First-principles data

amorphous In-Ga oxide (In:Ga = 1:1), O atom (bonded to 3 In; 2.53 Å from the defect) at an O vacancy holding two H (charge 0; as two H on metals; the missing O was bonded to 3 Ga; nearest metals Ga at 1.6 Å, Ga at 2.1 Å, Ga at 2.4 Å, In at 3.3 Å and Ga at 3.4 Å)
functional: LAK on r²SCAN geometries
remark: such values missed their lab check; a learned potential made the glass; includes a lasting rearrangement of the glass
¹⁷O quadrupolar coupling constant C_Q: 4.77 MHz

amorphous In2O3, O atom (bonded to 4 In at 2.11 to 2.43 Å), defect-free, quenched sample 7
functional: r²SCAN
remark: such values missed their lab check; a learned potential made the glass
¹⁷O quadrupolar coupling constant C_Q: -2.20 MHz
electric field gradient asymmetry parameter: 0.69

amorphous gallium zinc oxide with an atomic Ga:Zn ratio of 1:2, O atom (bonded to 1 Ga and 3 Zn; 3.61 Å from the defect) at interstitial H (charge +1; as a hydroxyl; nearest metals Zn at 2.3 Å, Zn at 2.4 Å, Ga at 2.5 Å, Zn at 2.5 Å and Zn at 2.5 Å)
functional: LAK on r²SCAN geometries
remark: such values missed their lab check; a learned potential made the glass; the sign means little, as η is near 1
¹⁷O quadrupolar coupling constant C_Q: -3.33 MHz

amorphous In-Ga-Zn oxide (In:Ga:Zn = 2:1:3), O atom (bonded to 3 In and 1 Zn; 3.24 Å from the defect) at interstitial H (charge -1; as H on metal; nearest metals Zn at 1.9 Å, In at 1.9 Å, Zn at 2.1 Å, Zn at 2.2 Å and In at 3.4 Å)
functional: r²SCAN
remark: such values missed their lab check; a learned potential made the glass; usually not the lowest form at this charge; includes a lasting rearrangement of the glass
¹⁷O quadrupolar coupling constant C_Q: -0.98 MHz
electric field gradient asymmetry parameter: 0.77

amorphous indium gallium oxide with an atomic In:Ga ratio of 2:1, O atom (bonded to 2 In and 1 Ga; 3.20 Å from the defect) at interstitial H (charge -1; as a hydroxyl; nearest metals In at 2.6 Å, In at 2.6 Å, In at 2.8 Å, In at 2.9 Å and In at 3.3 Å)
functional: HSE06 on r²SCAN geometries
remark: such values missed their lab check; a learned potential made the glass; metals trap two of the electrons, and in HSE06 such forms are almost never as stable as charge +1
¹⁷O quadrupolar coupling constant C_Q: 6.10 MHz

amorphous indium gallium oxide with an atomic In:Ga ratio of 1:2, O atom (bonded to 3 Ga at 1.82 to 1.99 Å), defect-free, melt-quenched sample 4
functional: r²SCAN
remark: such values missed their lab check; a learned potential made the glass
¹⁷O quadrupolar coupling constant C_Q: 5.37 MHz
electric field gradient asymmetry parameter: 0.52

amorphous In-Zn oxide (In:Zn = 1:5), O atom (bonded to 4 Zn; 3.84 Å from the defect) at interstitial H (charge -1; as H on metal; nearest metals In at 1.8 Å, Zn at 2.7 Å, In at 2.8 Å, Zn at 2.9 Å and Zn at 2.9 Å)
functional: LAK on r²SCAN geometries
remark: such values missed their lab check; a learned potential made the glass; usually not the lowest form at this charge; includes a lasting rearrangement of the glass
¹⁷O quadrupolar coupling constant C_Q: 2.62 MHz

In-Ga-Zn oxide (amorphous, 1:2:1 metal atomic ratio), O atom (bonded to 1 In, 1 Ga and 2 Zn; 3.74 Å from the defect) at an O vacancy (charge 0; the missing O was bonded to 1 In and 2 Zn; nearest metals Zn at 1.6 Å, In at 1.6 Å, Zn at 1.9 Å, Ga at 3.4 Å and Ga at 3.6 Å)
functional: HSE06 on r²SCAN geometries
remark: such values missed their lab check; a learned potential made the glass
¹⁷O quadrupolar coupling constant C_Q: 1.08 MHz

amorphous indium zinc oxide with an atomic In:Zn ratio of 2:1, O atom (bonded to 3 In and 1 Zn; 1.71 Å from the defect) at an O vacancy holding two H (charge +2; as one H on metal and a hydroxyl; the missing O was bonded to 4 In; nearest metals In at 1.9 Å, In at 2.4 Å, In at 2.5 Å, In at 2.9 Å and Zn at 3.5 Å)
functional: HSE06 on r²SCAN geometries
remark: such values missed their lab check; a learned potential made the glass; the sign means little, as η is near 1
¹⁷O quadrupolar coupling constant C_Q: -1.61 MHz

amorphous Ga-Zn oxide (Ga:Zn = 5:1), O atom (bonded to 1 Ga and 2 Zn; 3.95 Å from the defect) at an O vacancy (charge 0; the missing O was bonded to 3 Ga; nearest metals Ga at 1.5 Å, Ga at 1.6 Å, Ga at 2.8 Å, Ga at 3.1 Å and Ga at 3.7 Å)
functional: LAK on r²SCAN geometries
remark: such values missed their lab check; a learned potential made the glass
¹⁷O quadrupolar coupling constant C_Q: 4.51 MHz

amorphous In-Zn oxide (In:Zn = 1:2), O atom (bonded to 1 In and 3 Zn; 3.54 Å from the defect) at interstitial H (charge +1; as a hydroxyl; nearest metals Zn at 2.4 Å, Zn at 2.5 Å, Zn at 2.6 Å, Zn at 2.7 Å and In at 2.7 Å)
functional: r²SCAN
remark: such values missed their lab check; a learned potential made the glass
¹⁷O quadrupolar coupling constant C_Q: -1.55 MHz
electric field gradient asymmetry parameter: 0.89

amorphous In-Ga-Zn oxide (In:Ga:Zn = 5:1:6), O atom (bonded to 1 In and 3 Zn; 2.79 Å from the defect) at interstitial H (charge -1; as H on metal; nearest metals Zn at 1.6 Å, Zn at 1.7 Å, In at 3.1 Å, In at 3.4 Å and Zn at 3.4 Å)
functional: LAK on r²SCAN geometries
remark: such values missed their lab check; a learned potential made the glass; usually not the lowest form at this charge; includes a lasting rearrangement of the glass
¹⁷O quadrupolar coupling constant C_Q: 3.71 MHz

amorphous In-Ga-Zn oxide (In:Ga:Zn = 1:4:1), O atom (bonded to 3 Ga; 2.62 Å from the defect) at an O vacancy (charge +2; the missing O was bonded to 2 Ga and 1 Zn; nearest metals Ga at 1.6 Å, Ga at 2.4 Å, Zn at 2.7 Å, Ga at 3.0 Å and Ga at 3.5 Å)
functional: HSE06 on r²SCAN geometries
remark: such values missed their lab check; a learned potential made the glass; includes a lasting rearrangement of the glass
¹⁷O quadrupolar coupling constant C_Q: 7.06 MHz

amorphous gallium zinc oxide with an atomic Ga:Zn ratio of 2:1, O atom (bonded to 2 Ga and 1 Zn; 2.66 Å from the defect) at an O vacancy holding two H (charge 0; as two H on metals; the missing O was bonded to 2 Ga and 1 Zn; nearest metals Ga at 1.7 Å, Ga at 1.9 Å, Zn at 2.0 Å, Zn at 3.0 Å and Ga at 3.1 Å)
functional: r²SCAN
remark: such values missed their lab check; a learned potential made the glass
¹⁷O quadrupolar coupling constant C_Q: 5.33 MHz
electric field gradient asymmetry parameter: 0.51

In-Ga-Zn oxide (amorphous, 2:3:1 metal atomic ratio), O atom (bonded to 1 In and 2 Ga; 3.72 Å from the defect) at interstitial H (charge -1; as H on metal; nearest metals Ga at 1.5 Å, Ga at 2.5 Å, Ga at 2.7 Å, In at 2.9 Å and In at 3.2 Å)
functional: HSE06 on r²SCAN geometries
remark: such values missed their lab check; a learned potential made the glass; usually not the lowest form at this charge
¹⁷O quadrupolar coupling constant C_Q: 5.88 MHz

In-Ga-Zn oxide (amorphous, 3:1:1 metal atomic ratio), O atom (bonded to 3 In and 1 Ga; 2.94 Å from the defect) at an O vacancy holding one H (charge -1; as H on metal; the missing O was bonded to 2 In and 2 Zn; nearest metals Zn at 1.9 Å, In at 2.2 Å, In at 2.3 Å, Zn at 2.3 Å and Zn at 3.0 Å)
functional: HSE06 on r²SCAN geometries
remark: such values missed their lab check; a learned potential made the glass; it may ionize in a larger cell; metals trap two of the electrons, and in HSE06 such forms are almost never as stable as charge +1
¹⁷O quadrupolar coupling constant C_Q: -1.31 MHz

amorphous Ga-Zn oxide (Ga:Zn = 1:1), O atom (bonded to 1 Ga and 2 Zn; 3.42 Å from the defect) at an O vacancy (charge +2; the missing O was bonded to 1 Ga and 2 Zn; nearest metals Ga at 2.3 Å, Zn at 2.4 Å, Zn at 2.9 Å, Ga at 2.9 Å and Ga at 3.1 Å)
functional: HSE06 on r²SCAN geometries
remark: such values missed their lab check; a learned potential made the glass
¹⁷O quadrupolar coupling constant C_Q: 5.24 MHz

In-Ga-Zn oxide (amorphous, 1:1:2 metal atomic ratio), O atom (bonded to 2 In and 1 Zn; 3.20 Å from the defect) at an O vacancy with one H 2.4 Å away (charge -1; as H on metal; the missing O was bonded to 1 In, 1 Ga and 2 Zn; the metals nearest to the vacant site are Zn at 1.5 Å, Zn at 1.6 Å, In at 2.0 Å, Ga at 3.0 Å and Ga at 3.6 Å)
functional: HSE06 on r²SCAN geometries
remark: such values missed their lab check; a learned potential made the glass; it may ionize in a larger cell; metals trap two of the electrons, and in HSE06 such forms are almost never as stable as charge +1; includes a lasting rearrangement of the glass
¹⁷O quadrupolar coupling constant C_Q: 6.82 MHz

amorphous In-Zn oxide (In:Zn = 5:1), O atom (bonded to 4 In; 3.22 Å from the defect) at an O vacancy (charge +2; the missing O was bonded to 3 In; nearest metals In at 2.3 Å, In at 2.5 Å, In at 3.2 Å, In at 3.6 Å and In at 3.7 Å)
functional: HSE06 on r²SCAN geometries
remark: such values missed their lab check; a learned potential made the glass; includes a lasting rearrangement of the glass
¹⁷O quadrupolar coupling constant C_Q: 2.09 MHz

amorphous In-Ga oxide (In:Ga = 1:5), O atom (bonded to 3 Ga; 1.90 Å from the defect) at interstitial H (charge -1; as a hydroxyl; nearest metals Ga at 2.3 Å, Ga at 2.5 Å, Ga at 2.6 Å, Ga at 2.7 Å and Ga at 2.9 Å)
functional: HSE06 on r²SCAN geometries
remark: such values missed their lab check; a learned potential made the glass; metals trap two of the electrons, and in HSE06 such forms are almost never as stable as charge +1; includes a lasting rearrangement of the glass
¹⁷O quadrupolar coupling constant C_Q: 4.39 MHz

amorphous In-Ga-Zn oxide (In:Ga:Zn = 4:1:1), O atom (bonded to 2 In and 1 Ga; 3.45 Å from the defect) at interstitial H (charge -1; as H on metal; nearest metals Ga at 1.6 Å, In at 2.8 Å, In at 3.1 Å, In at 3.3 Å and Ga at 3.3 Å)
functional: LAK on r²SCAN geometries
remark: such values missed their lab check; a learned potential made the glass; usually not the lowest form at this charge
¹⁷O quadrupolar coupling constant C_Q: 4.97 MHz

non-crystalline InGaZnO4, O atom (bonded to 1 In, 1 Ga and 1 Zn; 3.02 Å from the defect) at interstitial H (charge -1; as H on metal; nearest metals In at 1.8 Å, In at 2.2 Å, Zn at 2.4 Å, Ga at 3.1 Å and Ga at 3.3 Å)
functional: HSE06 on r²SCAN geometries
remark: such values missed their lab check; a learned potential made the glass; usually not the lowest form at this charge; includes a lasting rearrangement of the glass
¹⁷O quadrupolar coupling constant C_Q: 5.51 MHz

In-Ga-Zn oxide (amorphous, 10:1:1 metal atomic ratio), O atom (bonded to 3 In; 3.57 Å from the defect) at an O vacancy (charge 0; the missing O was bonded to 4 In; nearest metals In at 1.5 Å, In at 1.9 Å, In at 2.4 Å, In at 2.6 Å and In at 3.7 Å)
functional: LAK on r²SCAN geometries
remark: such values missed their lab check; a learned potential made the glass; includes a lasting rearrangement of the glass
¹⁷O quadrupolar coupling constant C_Q: 4.45 MHz

amorphous indium zinc oxide with an atomic In:Zn ratio of 1:1, O atom (bonded to 2 In and 2 Zn; 2.49 Å from the defect) at an O vacancy with one H 4.1 Å away (charge -1; as H on metal; the missing O was bonded to 2 In and 2 Zn; the metals nearest to the vacant site are Zn at 1.6 Å, In at 1.8 Å, In at 2.5 Å, In at 3.1 Å and Zn at 3.3 Å)
functional: HSE06 on r²SCAN geometries
remark: such values missed their lab check; a learned potential made the glass; metals trap two of the electrons, and in HSE06 such forms are almost never as stable as charge +1
¹⁷O quadrupolar coupling constant C_Q: -2.76 MHz

In-Ga-Zn oxide (amorphous, 1:3:6 metal atomic ratio), O atom (bonded to 1 Ga and 3 Zn; 3.33 Å from the defect) at an O vacancy holding one H (charge +1; as H on metal; the missing O was bonded to 2 Ga and 2 Zn; nearest metals Zn at 1.8 Å, Ga at 1.9 Å, Ga at 2.4 Å, Zn at 2.4 Å and Ga at 3.5 Å)
functional: LAK on r²SCAN geometries
remark: such values missed their lab check; a learned potential made the glass
¹⁷O quadrupolar coupling constant C_Q: -2.35 MHz

amorphous gallium zinc oxide with an atomic Ga:Zn ratio of 1:5, O atom (bonded to 4 Zn at 1.98 to 2.01 Å), defect-free, melt-quenched sample 6
functional: HSE06 on r²SCAN geometries
remark: such values missed their lab check; a learned potential made the glass
¹⁷O quadrupolar coupling constant C_Q: -1.94 MHz

amorphous In-Ga-Zn oxide (In:Ga:Zn = 3:2:1), O atom (bonded to 2 In and 2 Ga; 3.11 Å from the defect) at an O vacancy holding one H (charge -1; as H on metal; the missing O was bonded to 1 In, 1 Ga and 1 Zn; nearest metals In at 1.7 Å, Ga at 1.8 Å, Ga at 2.7 Å, Ga at 3.1 Å and In at 3.7 Å)
functional: LAK on r²SCAN geometries
remark: such values missed their lab check; a learned potential made the glass; metals trap two of the electrons, and in HSE06 such forms are almost never as stable as charge +1; includes a lasting rearrangement of the glass
¹⁷O quadrupolar coupling constant C_Q: -2.04 MHz

In-Ga-Zn oxide (amorphous, 2:1:2 metal atomic ratio), O atom (bonded to 2 In and 2 Zn; 3.50 Å from the defect) at interstitial H (charge +1; as a hydroxyl; nearest metals Zn at 2.5 Å, Zn at 2.6 Å, In at 2.8 Å, In at 2.8 Å and In at 3.2 Å)
functional: r²SCAN
remark: such values missed their lab check; a learned potential made the glass; includes a lasting rearrangement of the glass
¹⁷O quadrupolar coupling constant C_Q: 2.08 MHz
electric field gradient asymmetry parameter: 0.46